{"formula": "BaCaInGa", "sg": "F-43m", "xc": "r2SCAN meta-GGA", "reflectance (450 nm) [%]": 67, "reflectance (550 nm) [%]": 60, "reflectance (633 nm) [%]": 63, "reflectance (650 nm) [%]": 64}
{"formula": "Sc6SiTe3Se2", "sg": "C2/m", "xc": "r2SCAN meta-GGA", "reflectance (450 nm) [%]": 30, "reflectance (550 nm) [%]": 31, "reflectance (633 nm) [%]": 31, "reflectance (650 nm) [%]": 31}
{"formula": "V5C2", "sg": "C2/c", "xc": "r2SCAN meta-GGA", "reflectance (450 nm) [%]": 56, "reflectance (550 nm) [%]": 56, "reflectance (633 nm) [%]": 57, "reflectance (650 nm) [%]": 58}
{"formula": "MgZnAl4", "sg": "Pmmm", "xc": "r2SCAN meta-GGA", "reflectance (450 nm) [%]": 87, "reflectance (550 nm) [%]": 86, "reflectance (633 nm) [%]": 84, "reflectance (650 nm) [%]": 84}
{"formula": "La3Mo2N6", "sg": "I4/mmm", "xc": "r2SCAN meta-GGA", "reflectance (450 nm) [%]": 36, "reflectance (550 nm) [%]": 23, "reflectance (633 nm) [%]": 18, "reflectance (650 nm) [%]": 18}
{"formula": "YZrCu", "sg": "P4/nmm", "xc": "r2SCAN meta-GGA", "reflectance (450 nm) [%]": 48, "reflectance (550 nm) [%]": 52, "reflectance (633 nm) [%]": 58, "reflectance (650 nm) [%]": 57}
{"formula": "Ta7B4C4", "sg": "Immm", "xc": "r2SCAN meta-GGA", "reflectance (450 nm) [%]": 56, "reflectance (550 nm) [%]": 55, "reflectance (633 nm) [%]": 53, "reflectance (650 nm) [%]": 53}
{"formula": "AgZn15", "sg": "P-6m2", "xc": "r2SCAN meta-GGA", "reflectance (450 nm) [%]": 83, "reflectance (550 nm) [%]": 78, "reflectance (633 nm) [%]": 75, "reflectance (650 nm) [%]": 75}
{"formula": "Zr6PdSb2", "sg": "P-62m", "xc": "r2SCAN meta-GGA", "reflectance (450 nm) [%]": 49, "reflectance (550 nm) [%]": 54, "reflectance (633 nm) [%]": 53, "reflectance (650 nm) [%]": 53}
{"formula": "Ag5S2F", "sg": "Cm", "xc": "r2SCAN meta-GGA", "reflectance (450 nm) [%]": 27, "reflectance (550 nm) [%]": 30, "reflectance (633 nm) [%]": 31, "reflectance (650 nm) [%]": 31}
{"formula": "ZrPt9Al2", "sg": "P4/mmm", "xc": "r2SCAN meta-GGA", "reflectance (450 nm) [%]": 64, "reflectance (550 nm) [%]": 61, "reflectance (633 nm) [%]": 57, "reflectance (650 nm) [%]": 57}
{"formula": "stannite-type Cu2ZnGeTe4", "xc": "r²SCAN+rVV10", "reflectance (450 nm) [%]": 35, "reflectance (550 nm) [%]": 33, "reflectance (633 nm) [%]": 29, "reflectance (650 nm) [%]": 28}
{"formula": "Hf2TiRu", "sg": "P4/mmm", "xc": "r2SCAN meta-GGA", "reflectance (450 nm) [%]": 42, "reflectance (550 nm) [%]": 48, "reflectance (633 nm) [%]": 54, "reflectance (650 nm) [%]": 54}
{"formula": "LaYPtAg", "sg": "F-43m", "xc": "r2SCAN meta-GGA", "reflectance (450 nm) [%]": 48, "reflectance (550 nm) [%]": 36, "reflectance (633 nm) [%]": 38, "reflectance (650 nm) [%]": 41}
{"formula": "Mg4Pd15Sn", "sg": "P4/mmm", "xc": "r2SCAN meta-GGA", "reflectance (450 nm) [%]": 62, "reflectance (550 nm) [%]": 60, "reflectance (633 nm) [%]": 59, "reflectance (650 nm) [%]": 59}
{"formula": "Ti7VN8", "sg": "Fm-3m", "xc": "r2SCAN meta-GGA", "reflectance (450 nm) [%]": 26, "reflectance (550 nm) [%]": 68, "reflectance (633 nm) [%]": 75, "reflectance (650 nm) [%]": 76}
{"formula": "Y5BiTe4", "sg": "I4/mmm", "xc": "r²SCAN+rVV10", "reflectance (450 nm) [%]": 23, "reflectance (550 nm) [%]": 19, "reflectance (633 nm) [%]": 23, "reflectance (650 nm) [%]": 24}
{"formula": "PrNi9Si2", "sg": "I41/amd", "xc": "r2SCAN meta-GGA", "reflectance (450 nm) [%]": 60, "reflectance (550 nm) [%]": 65, "reflectance (633 nm) [%]": 67, "reflectance (650 nm) [%]": 67}
{"formula": "Ta2Rh9Cu", "sg": "P4/mmm", "xc": "r2SCAN meta-GGA", "reflectance (450 nm) [%]": 63, "reflectance (550 nm) [%]": 61, "reflectance (633 nm) [%]": 65, "reflectance (650 nm) [%]": 65}
{"formula": "CoNi2As4", "sg": "C2/m", "xc": "r2SCAN meta-GGA", "reflectance (450 nm) [%]": 52, "reflectance (550 nm) [%]": 55, "reflectance (633 nm) [%]": 56, "reflectance (650 nm) [%]": 57}
{"formula": "ScIr2B2", "sg": "I4/mmm", "xc": "r2SCAN meta-GGA", "reflectance (450 nm) [%]": 46, "reflectance (550 nm) [%]": 43, "reflectance (633 nm) [%]": 44, "reflectance (650 nm) [%]": 43}
{"formula": "Y4Ag2AuGa", "sg": "R-3m", "xc": "r2SCAN meta-GGA", "reflectance (450 nm) [%]": 41, "reflectance (550 nm) [%]": 43, "reflectance (633 nm) [%]": 44, "reflectance (650 nm) [%]": 45}
{"formula": "SrPt3Al2", "sg": "P6/mmm", "xc": "r2SCAN meta-GGA", "reflectance (450 nm) [%]": 65, "reflectance (550 nm) [%]": 66, "reflectance (633 nm) [%]": 68, "reflectance (650 nm) [%]": 68}
{"formula": "CuAuAl", "sg": "Ama2", "xc": "r2SCAN meta-GGA", "reflectance (450 nm) [%]": 53, "reflectance (550 nm) [%]": 55, "reflectance (633 nm) [%]": 65, "reflectance (650 nm) [%]": 65}
{"formula": "Sr2Cu4AlSi", "sg": "P-3m1", "xc": "r2SCAN meta-GGA", "reflectance (450 nm) [%]": 43, "reflectance (550 nm) [%]": 60, "reflectance (633 nm) [%]": 63, "reflectance (650 nm) [%]": 63}
{"formula": "Sr3YZn4", "sg": "P4/mmm", "xc": "r2SCAN meta-GGA", "reflectance (450 nm) [%]": 56, "reflectance (550 nm) [%]": 53, "reflectance (633 nm) [%]": 56, "reflectance (650 nm) [%]": 57}
{"formula": "NbNiSi", "sg": "Pnma", "xc": "r2SCAN meta-GGA", "reflectance (450 nm) [%]": 49, "reflectance (550 nm) [%]": 51, "reflectance (633 nm) [%]": 51, "reflectance (650 nm) [%]": 51}
{"formula": "LaIn7", "sg": "Fm-3m", "xc": "r2SCAN meta-GGA", "reflectance (450 nm) [%]": 75, "reflectance (550 nm) [%]": 80, "reflectance (633 nm) [%]": 82, "reflectance (650 nm) [%]": 81}
{"formula": "Ti8FeZn3", "sg": "P4/mmm", "xc": "r2SCAN meta-GGA", "reflectance (450 nm) [%]": 54, "reflectance (550 nm) [%]": 56, "reflectance (633 nm) [%]": 61, "reflectance (650 nm) [%]": 61}
{"formula": "SrRhBN", "sg": "P4/nmm", "xc": "r2SCAN meta-GGA", "reflectance (450 nm) [%]": 42, "reflectance (550 nm) [%]": 45, "reflectance (633 nm) [%]": 47, "reflectance (650 nm) [%]": 47}
{"formula": "Ta8Co", "sg": "I4/mmm", "xc": "r2SCAN meta-GGA", "reflectance (450 nm) [%]": 54, "reflectance (550 nm) [%]": 58, "reflectance (633 nm) [%]": 61, "reflectance (650 nm) [%]": 61}
{"formula": "Sc2Pd3Ge2", "sg": "C2/m", "xc": "r2SCAN meta-GGA", "reflectance (450 nm) [%]": 52, "reflectance (550 nm) [%]": 50, "reflectance (633 nm) [%]": 53, "reflectance (650 nm) [%]": 53}